Computed values

Task: estimate the PBEsol result for Zr2Ni4GaSb (P-3m1).
Answer: electronic DOS in a window of about ±0.2 eV centered on the Fermi energy 0.549 states/eV per atom, polycrystalline shear modulus in the Voigt-Reuss-Hill approximation 72.82 GPa, Hill-averaged Young's modulus 190.6 GPa, single-crystal elastic constant C11 277.7 GPa, single-crystal elastic constant C12 135.9 GPa and single-crystal elastic constant C13 108.0 GPa

Q: What does r²SCAN give for Cl substituting for O (next to 1 W) in WO3 (P63/mcm) (1 in 18)?
A: The lattice parameter a is 7.450 Å, the c-axis lattice parameter is 7.509 Å, the mean separation between the doped site and its nearest neighbour (NN) is 2.454 Å and the per-atom volume change ΔV/V_0 is 4.043 %.

Task: estimate the HSE06 result for a (100) film of RhPdAs (thickness ≈ 8 Å, indices referred to the ordered cell, Ir substituted for the outermost Rh).
Answer: electronic DOS in a window of about ±0.2 eV centered on the Fermi energy 0.347 states/eV per atom

Task: estimate the r²SCAN result for the (100) surface of BaLaS2F (P4/nmm) (4.2 Å film).
Answer: surface energy γ 0.59 J/m²

Q: What does PBEsol give for HfZr2TiN4 (P3m1) (remark: without LO-TO splitting)?
A: The ω_max(Γ) is 666 cm-1.

Task: estimate the LDA result for CaNi2Ga (P6_3/mmc).
Answer: electronic DOS in a window of about ±0.2 eV centered on the Fermi energy 0.627 states/eV per atom

Task: estimate the r²SCAN result for the neutral Sc vacancy in Li2ScMnSe4 (P2/m) (cell size N_atoms = 32).
Answer: electronic DOS in a window of about ±0.4 eV centered on the Fermi energy 0.376 states/eV per atom, electron spin polarization in an energy window around E_F 57.19 %, net μ_spin per cell 13.09 Bohr magnetons and largest local spin magnetic moment μ_spin 3.810 Bohr magnetons

Task: estimate the r²SCAN result for the (10-11) facet of RhPt (R-3m) (7.0 Å thick layer).
Answer: electronic DOS in a window of about ±0.2 eV centered on the Fermi energy 1.726 states/eV per atom

Q: What does vdW-DF2 give for Li replacing Si in CdI2-type silicon disulfide (P-3m1) (1-in-9 replacement)?
A: The substitution energy E_sub is 1.19 eV.

Task: estimate the HSE06 result for Pd replacing Pt (site 3 of 3) in La4Pt3Cu (Pmm2) (1-in-12 replacement) (remark: doubtful: it includes the strain energy of another functional's geometry).
Answer: substitution energy E_sub 0.69 eV

Task: estimate the SOGGA result for P replacing Se (site 3 of 3) in a sheet of Zr2SSe3 (1-in-18 replacement).
Answer: calculated widest band gap in the vicinity of the Fermi level 0.494 eV and calculated highest occupied to lowest unoccupied eigenvalue gap 0.000 eV

Q: What does OFR2 give for MgAg2In (Fm-3m)?
A: The electronic DOS in a window of about ±0.4 eV centered on the Fermi energy is 0.241 states/eV per atom.

Task: estimate the PBEsol result for Zr substituting for Bi in Y2BiO2 (I4/mmm) (1 in 5).
Answer: electronic DOS in a window of about ±0.4 eV centered on the Fermi energy 0.294 states/eV per atom

Task: estimate the PBEsol result for a neutral In interstitial in InHBr (C2/m) (36-atom cell, from the pure elements).
Answer: defect formation enthalpy ΔH_f 1.08 eV

Q: What does LDA give for MgCd2ZnS4 (I-4)?
A: The calculated widest band gap in the vicinity of the Fermi level is 1.754 eV and the calculated highest occupied to lowest unoccupied eigenvalue gap is 1.754 eV.

Task: estimate the HSE06 result for the (100) surface of BeZn3Te4 (I-42m) (8.9 Å film).
Answer: valence band maximum below the vacuum level 5.91 eV

Q: What does r²SCAN+rVV10 give for Nb replacing vanadium in Ta2V3Co (R-3m) (1-in-12 replacement)?
A: The electronic DOS in a window of about ±0.4 eV centered on the Fermi energy is 1.023 states/eV per atom.

Q: What does PBEsol give for Gd3GaO (C222)?
A: The lattice parameter a is 6.642 Å, the cell parameter along the b axis is 6.645 Å and the c-axis lattice parameter is 4.696 Å.

Q: What does LDA give for PbAtI (Cm)?
A: The hole effective mass m_h* harmonically averaged over directions is 0.447 mₑ, the polycrystalline shear modulus in the Voigt-Reuss-Hill approximation is 7.98 GPa, the Hill-averaged Young's modulus is 20.69 GPa, the highest Γ-point phonon frequency of the simulation cell is 123.9 cm-1 and the Poisson's ratio (Voigt–Reuss–Hill average) is 0.297.

Task: estimate the r²SCAN result for the (100) facet of Zr2ZnAl (I4/mmm) (6.4 Å thick layer).
Answer: surface energy γ 1.66 J/m²

Q: What does r²SCAN give for the (10-10) facet of MgLaPd (P-62m) (13.2 Å thick layer)?
A: The vacuum work function is 2.69 eV.

Q: What does r²SCAN give for I replacing Br in cesium hexafluorobromate (R-3m) (1-in-4 replacement)?
A: The calculated widest band gap in the vicinity of the Fermi level is 3.473 eV and the calculated highest occupied to lowest unoccupied eigenvalue gap is 3.473 eV.

Q: What does PBEsol give for Ca6SeTe5 (C2/m)?
A: The ΔH_f is -1.71 eV per atom.

Task: estimate the PBEsol result for La replacing Sr in Sr2RuTlO6 (C2/m) (1-in-6 replacement) (remark: not the ground state).
Answer: electronic DOS in a window of about ±0.4 eV centered on the Fermi energy 0.229 states/eV per atom, electron spin polarization in an energy window around E_F -69.41 %, net μ_spin per cell 8 Bohr magnetons and largest local spin magnetic moment μ_spin 1.486 Bohr magnetons

Q: What does optB88-vdW give for a neutral Ba-on-Zr antisite defect in BaZrSiO5 (C2/c) (cell size N_atoms = 32)?
A: The net μ_spin per cell is 1.999 Bohr magnetons and the largest local spin magnetic moment μ_spin is 0.420 Bohr magnetons.

Q: What does vdW-DF3-opt1 give for the (100) facet of Ta2AuAl (I4/mmm) (5.8 Å thick layer)?
A: The electronic DOS in a window of about ±0.2 eV centered on the Fermi energy is 0.854 states/eV per atom.

Task: estimate the HSE06 result for the (100) facet of MgRu2Sn2 (P4/mbm) (7.4 Å thick layer).
Answer: electronic DOS in a window of about ±0.2 eV centered on the Fermi energy 0.668 states/eV per atom

Q: What does HSE06 give for Ti2Sn (I4/mmm)?
A: The electronic DOS in a window of about ±0.4 eV centered on the Fermi energy is 0.723 states/eV per atom.

Task: estimate the PBEsol+DMFT result for Mn2Fe3Al4 (P-3m1).
Answer: maximum PM-phase persistent d-shell moment 1.862 Bohr magnetons, largest instantaneous d-shell moment m_inst 2.510 Bohr magnetons and quasiparticle mass enhancement factor m*/m_b 3.395

Task: estimate the DSH result for SnTeS4 (Pmn2_1).
Answer: calculated widest band gap in the vicinity of the Fermi level 1.287 eV and calculated highest occupied to lowest unoccupied eigenvalue gap 1.287 eV

Task: estimate the HISS result for Sn replacing P (next to 3 Al and 1 Ga) in Ga5Al3N6P2 (Cm) (1-in-4 replacement).
Answer: electronic DOS in a window of about ±0.4 eV centered on the Fermi energy 0.024 states/eV per atom

Task: estimate the rev-vdW-DF2+U+SOC result for Zn2CrAl3O8 (R-3m).
Answer: largest local spin magnetic moment μ_spin 2.918 Bohr magnetons and largest magnitude of the atomic orbital moment μ_L 0.028 Bohr magnetons